First-principles data

formula; space group; system; theory; remark; ionization potential (IP) [eV]; experiment
MgCO3 (magnesium carbonate); Pnma, #62; (110) surface plane, 9.4-Å-thick slab; revTPSS; -; 6.60; -
PbCdSTe; R3m; (11-20) surface, 4.3 Å film; PBE; -; 5.28; -
Mo2S3Se; Cm; sheet, 1 layer; r2SCAN+rVV10; doubtful; 6.16; -
galena (lead sulfide); -; (001) surface plane, 11.8-Å-thick slab; PBEsol; -; 4.43; PbS (Fm-3m): ionisation energy 5 eV (photoemission threshold)
monoclinic KO3Cl; -; (010) surface plane, 5.6-Å-thick slab; PBEsol; -; 6.91; -
zinc blende cadmium sulfide; -; (110) surface plane, 14.6-Å-thick slab; LDA; -; 6.18; CdS (phase not stated): ionisation energy 6.7 eV (single crystal, (110) face, 1x1 surface)
InGa2PSb2; I-4m2, #119; (100) surface plane, 8.5-Å-thick slab; PBEsol; -; 4.46; -
KI (potassium iodide); -; (001) slab, thickness ≈ 10 Å; r2SCAN+D4; -; 5.95; -
WSSe; Imm2, #44; 2D form, 1 layer thick; rev-vdW-DF2; -; 5.37; -
CdZnSeTe; P3m1, #156; (11-20) surface plane, 4.3-Å-thick slab; PBE; -; 5.77; -
β-lithium gallate; -; (100) surface plane, 10.8-Å-thick slab; HSE06; -; 6.79; -
CuPt-ordered Ga2AsSb; -; (11-20) surface plane, 4.2-Å-thick slab; PBEsol; -; 5.03; -
NbSiC2; P6_3mc, #186; (10-10) surface plane, 5.5-Å-thick slab; PBEsol; -; 5.00; -
β-zinc pyrovanadate; C2/m, #12; (110) surface plane, 15.1-Å-thick slab; PBEsol; -; 7.42; -
HfSiC2; R3m, #160; (11-20) surface plane, 8.3-Å-thick slab; HSE06@PBE; -; 4.16; -
SnWO4 (tin tungstate); I4_1md, #109; (110) surface plane, 4.8-Å-thick slab; PBEsol; doubtful: the cells may differ in a second way, such as a distortion that only some of them made, so their differences needn't come from the stated change; 6.30; -
FeB-type lanthanum monosilicide; Pnma, #62; (010) surface plane, 4.0-Å-thick slab; PBE+D3(BJ); -; 2.60; -
chalcopyrite copper indium sulfide; I-42d, #122; (110) surface plane, 9.9-Å-thick slab; PBE; -; 5.10; CuInS2 (I-42d): ionisation energy 5.05 eV
GeSiO4; C222_1, #20; (110) surface plane, 15.0-Å-thick slab; PBE; -; 8.27; -
LiAlS2 (lithium aluminum disulfide); R3m, #160; (11-20) surface plane, 9.5-Å-thick slab; HSE06@PBE; -; 6.67; -
Cd3S2Se; P3m1, #156; (11-20) surface plane, 8.5-Å-thick slab; PBE; -; 5.91; -
Bi2Sb4Se6Te3; C2/m, #12; 2D form, 2L; PBE+D3(BJ); -; 5.20; -
InGa3Se4; Cm, #8; 2D form, 2L; LDA; doubtful; 5.59; -
3C-silicon carbide; F-43m, #216; (110) surface plane, film thickness: 7.7 Å, termination: H; r2SCAN; -; 5.29; -